Computed values

r²SCAN predicts that Hf4InN (P2/m) has a resistivity times mean free path along worst axis of 43.9 ×10⁻¹⁶ Ω m². r²SCAN predicts that HfNiSi3 (Cmmm) has a resistivity times mean free path along worst axis of 51.2 ×10⁻¹⁶ Ω m². r²SCAN gives Pd4CuAg3 (I4/mmm) a resistivity times mean free path along worst axis of 11.6 ×10⁻¹⁶ Ω m². r²SCAN gives HfTiN2 (R-3m) a resistivity times mean free path along worst axis of 8.72 ×10⁻¹⁶ Ω m².